Computed values

r²SCAN predicts that SnGe7 (space group P-43m) has a bulk elastic modulus of 65 GPa.
r²SCAN gives Al3Mn2Mg3 (space group P4/mmm) a formation enthalpy of -0.12 eV atom⁻¹.
r²SCAN+U predicts that Co2GeO5 (space group C2/c) has a net spin moment of 0.00 Bohr magnetons per atom.
r²SCAN gives BaO (space group F-43m) a calculated density of 4.90 g/cm³, an energy relative to competing phases of 95 meV/atom and a cohesive energy of 5.10 eV atom⁻¹. When BaO (Fm-3m) is measured, the cohesive energy is 983 kJ/mol (298.15 K, enthalpy of atomisation at 298 K). When BaO (halite, Fm-3m) is measured, the density is 6.09 g/cm³ (calculated from molar volume).
r²SCAN predicts that CrLiK2H6 (space group P-3m1) has a calculated density of 1.70 g/cm³, an energy relative to competing phases of -27 meV/atom and a cohesive energy of 2.41 eV atom⁻¹.
r²SCAN predicts that Cs3CI2 (space group R-3c) has a formation enthalpy of -1.09 eV atom⁻¹.
PBEsol+DMFT at 600 K with a fixed double counting predicts that ScFe3Li2Te6 (space group P-31m) (double counting: fixed, bands: pbesol, kelvin: 600) has a DMFT magnetic-ion character of the band-edge states (lesser of the two edge values, 0 if there is no gap or a broad band defines it) of 0.00 % and a site-averaged persistent magnetic moment μ_Fe in DMFT of 2.90 Bohr magnetons.
r²SCAN predicts that WGa2N4 (space group R-3) (no spin) has a volume of 13.7 Å³/atom.